Computed values

- P-3m1 PdTe2(0001) on P-3m1 CaMg2N2(10-11), fit 4: r2SCAN+rVV10 (remark: this method failed a lab check: work of separation) work of interfacial separation 0.697 J/m²
- C40 NbGe₂(10-11) on rhombohedral Al₂O₃(01-12), coincidence cell 4: r2SCAN+rVV10 (remark: this method failed a lab check: work of separation) work of interfacial separation 1.06 J/m²
- trigonal SiTe₂(0001) on tetragonal NbPd₃(112): r2SCAN+rVV10 work of interfacial separation 1.93 J/m², d_min (film–substrate) 2.58 Å, work function of SiTe₂ minus that of NbPd₃ -0.117 eV
- R-3 ZnTiO3(10-14) on P63mc AlN(10-10): r2SCAN+rVV10 work of interfacial separation 1.99 J/m², d_min (film–substrate) 1.75 Å, interface dipole potential step ΔV 0.645 eV
- Sb(0001) on W2C(101) (ζ-Fe2N structure): r2SCAN+rVV10 work of separation (WoS) 1.58 J/m², work of adhesion (capped at twice the metal surface energy) 0.601 J/m², equilibrium contact angle 0 degrees, equilibrium interfacial distance d_0 2.23 Å
- P4/mmm CoPt(101) on P6/mmm ScB2(0001): r2SCAN+rVV10 work of interfacial separation 4.73 J/m², d_min (film–substrate) 2.10 Å, work function of CoPt minus that of ScB₂ -0.683 eV
- tetragonal Ti₅Te₄(100) on cubic TaN(100): r2SCAN+rVV10 work of interfacial separation 0.539 J/m², d_min (film–substrate) 2.85 Å, work function of Ti₅Te₄ minus that of TaN 0.625 eV
- Fm-3m CaF2(110) on R-3c LaAlO3(10-14): r2SCAN+rVV10 work of interfacial separation 1.04 J/m², d_min (film–substrate) 2.27 Å, interface dipole potential step ΔV -1.62 eV
- hexagonal CdS(10-10) on monoclinic CuNbO₃(110): r2SCAN+rVV10 work of interfacial separation 0.708 J/m², d_min (film–substrate) 2.38 Å, interface dipole potential step ΔV 0.0117 eV
- monoclinic Ta₂Se₃(10-1) on fcc Au(110), coincidence cell 2: r2SCAN+rVV10 work of interfacial separation 0.978 J/m², d_min (film–substrate) 2.59 Å, work function of Ta₂Se₃ minus that of Au -0.424 eV
- body-centered tetragonal In(101) on MoSi2-type TaNi₂(110): r2SCAN+rVV10 work of interfacial separation 2.53 J/m², d_min (film–substrate) 2.53 Å, work function of In minus that of TaNi₂ -0.961 eV
- cubic GaAs(110) on CsCl-type TlCl(110), coincidence cell 2: r2SCAN+rVV10 work of interfacial separation 0.391 J/m², d_min (film–substrate) 2.37 Å, interface dipole potential step ΔV 1.08 eV
- orthorhombic BaZnF₄(010) on tetragonal CuGaSe₂(101): r2SCAN+rVV10 work of interfacial separation 0.223 J/m², d_min (film–substrate) 2.30 Å, interface dipole potential step ΔV -0.295 eV
- tetragonal Hf₂Si(001) on monoclinic TiS₃(10-1): r2SCAN+rVV10 (remark: this method failed a lab check: work of separation) work of interfacial separation 4.30 J/m²
- hexagonal SrAgP(10-14) on trigonal Te(10-10): r2SCAN+rVV10 work of interfacial separation 0.912 J/m², d_min (film–substrate) 2.53 Å, interface dipole potential step ΔV -1.57 eV
- orthorhombic SrH₂(001) on hexagonal ZnS(10-10) [4H polytype]: r2SCAN+rVV10 work of interfacial separation 1.15 J/m², d_min (film–substrate) 1.65 Å, interface dipole potential step ΔV -2.76 eV